DFT results

GGA-PBEsol predicts that interstitial gallium in monoclinic ZrO2 (space group P21/c) (ground-state configuration along the migration path) (remark: a rival form or path lies close; not checked against measurements) has a lowest principal value of the force dipole tensor at defect charge q = +1, Fermi level at the top of the valence band (positive when it dilates the crystal) of 6.6 eV, an intermediate principal double-force moment of the defect (elastic dipole, positive = expansive), charge +1, Fermi level at the top of the valence band of 14.9 eV and a most positive principal value of the elastic dipole tensor for charge state +1, Fermi level pinned at the VBM (positive for an expansive defect) of 18.1 eV.
r2SCAN+rVV10 gives a cobalt substitutional on tungsten in tungstenite (WS2) (space group P63/mmc) (remark: this charge state isn't settled) a Bader charge of the Co atom in charge state +1 of 0.72 e, a Bader charge of the Co atom in charge state 0 of 0.76 e and a Bader charge of the Co atom in charge state -1 of 0.60 e.
HISS gives V_O–2H complex near the interface of a-Al2O3 on a-In3GaZn2O8 (at a depth of 0.4 Å in amorphous In3GaZn2O8 from interface 1) (remark: one site in one model; one charge is only metastable; the glass itself may hold the carrier; the same calculation in HSE06 missed its lab check) a (+2/0) charge transition level above the VBM of amorphous In3GaZn2O8 of 3.71 eV.
HSE06 on r2SCAN geometries gives an O atom (bonded to 4 Zn; 3.17 Å from the defect) at an O vacancy holding two H (charge +2; as one H on metal and a hydroxyl; the missing O was bonded to 2 Ga and 1 Zn; nearest metals Ga at 1.8 Å, Zn at 1.9 Å, Ga at 2.0 Å, Ga at 3.2 Å and Ga at 3.4 Å) in amorphous In-Ga-Zn oxide (In:Ga:Zn = 1:1:4) (remark: such values missed their lab check; a learned potential made the glass) a ¹⁷O quadrupolar coupling constant C_Q of -2.72 MHz.
DD-PBE0 gives one N atom replacing one O atom in amorphous In-Zn oxide (In:Zn atomic ratio 1:1) (O site, originally CN = 3 with r(O–Zn) = 1.87, 1.95 Å and r(O–In) = 2.03 Å) (remark: a learned potential made the glass; not checked against measurements, and a related check on crystals missed; a single hole may be bound too weakly; one site in one model) a U_eff of 0.31 eV.
LAK on r2SCAN geometries predicts that an In atom (bonded to 5 O at 2.11 to 2.18 Å) in low-density amorphous InGaZnO4 (5.53 g/cm³) (defect-free quenched configuration #8) (remark: such values missed their lab check, which had only other elements; a learned potential made the glass) has a C_Q(¹¹⁵In) of 241 MHz.
r2SCAN ΔSCF on r2SCAN+rVV10 geometries gives a C atom (bonded to 3 H and N; one of 2 alike) of intact adsorbed SiMe3(NMe2) on bare C54-TiSi2(001) (coverage 0.64 per nm²) (remark: its lab check passed, but had no case like this; the thin slab distorts; the surface is metastable, as it has a lower form; a bond of the surface opens) a C 1s binding energy (referenced to the Fermi level, calibrated to one measured line) of 286.27 eV.
transition-state theory on optB88-vdW//r2SCAN+rVV10 gives Mo(CO)6 adsorbed on Si0.5Ge0.5(100)-(2×1), with one H on each dimer atom (1.22 nm² cell, gas at 10 Pa) (remark: not checked against measurements; one random arrangement of the alloy) a lg θeq for molecular adsorption at 250 °C, with no reactions considered of -8.4.
GGA-PBEsol gives Al substituting for Cu at the metastable form of the coincidence interface of Al-terminated θ-CuAl2(001) with Ta-terminated WC-type TaN(0001) (3:15 surface-cell coincidence at 15° rotation, TaN strained by 0.1% and -3.7%, one antisite atom per 1.08 nm²) (remark: the same calculation in r2SCAN missed its lab check; an idealized interface, with no sites tried inside the TaN; the clean interface may be only metastable; the fracture surfaces are metastable; a lower, rearranged form on a fracture surface isn't counted; the conductor would break within itself first) a Rice–Wang cohesion change ΔW_sep per antisite atom on the TaN fracture surface (negative means embrittling, positive means strengthening) of 0.03 eV.
r²SCAN gives SiO2 (space group P3121) (α-quartz structure, in shear on (10-11) along [-12-10], other stresses relaxed) (remark: the indices depend on the axes' setting, which may be turned 180° about c from the usual one) a small-strain shear modulus of 58 GPa.
r²SCAN gives an O atom (bonded to 1 In and 3 Ga at 1.87 to 2.18 Å) in amorphous mixed oxide of indium, gallium and zinc in the atomic proportions 1:2:1 (defect-free quenched configuration #2) (remark: such values missed their lab check; a learned potential made the glass) a ¹⁷O quadrupolar coupling constant C_Q of -3.22 MHz and a quadrupolar asymmetry parameter ηQ of 0.24.
optB88-vdW//rev-vdW-DF2 gives the reaction Ru(CH3)Cp(CO)2* + O* → Ru(CH2)Cp(CO)2* + OH* on Ru(0001) (remark: the same calculation in rev-vdW-DF2 missed its lab check) a ΔE‡ from the separately adsorbed reactants of 1.41 eV.
r²SCAN predicts that Cu substituting for Sc at the Σ5 (210)[001] symmetric tilt grain boundary in L12 Al3Sc (0.89 solute atoms per nm²) (remark: not checked against measurements) has a most-stable-site segregation energy, bulk Al3Sc same-site reference, negative when bound of -1.24 eV.
transition-state theory on ωB97M-V//r2SCAN+rVV10 predicts that the ligand transfer F* + BCl3 → Cl* + BFCl2, which hands Cl to a top Hf atom (originally bonded to 6 F) on HfF4 (100) surface (1.52 nm² surface cell) (remark: r2SCAN+rVV10 missed its lab check on barriers) has a log10 of the reaction rate per free site (s⁻¹) from the gas at 1 Torr and 150 °C of 4.0, a log10 of the reaction rate per free site (s⁻¹) from the gas at 1 Torr and 250 °C of 3.4, a log10 of the reaction rate per free site (s⁻¹) from the gas at 1 Torr and 350 °C of 3.0, a log10(k/s⁻¹) from the adsorbed state at 150 °C of 8.9, a log10(k/s⁻¹) from the adsorbed state at 250 °C of 9.5 and a log10(k/s⁻¹) from the adsorbed state at 350 °C of 9.9.
rev-vdW-DF2//r2SCAN+rVV10 predicts that hydridodimethylaluminium adsorbed on clean TiN(100) surface (1.16 nm² supercell) (remark: not checked against measurements) has a molecular ΔE_ads (negative for binding) of -2.23 eV.
r2SCAN with HSE06 band edges gives an antimony substitutional on aluminum in Al7BN8 (space group Cm) (alloy with ordered site occupancy, 4b crystallographic site with 4 adjacent nitrogen atoms, 1.90 Å away on average) (remark: a charge may not be stable; the carriers may be the host's own; the host's gap may be too narrow) a transition level ε(2-/3-) measured from the VBM of 5.07 eV and a transition level ε(2-/3-) measured down from the CBM of 0.02 eV.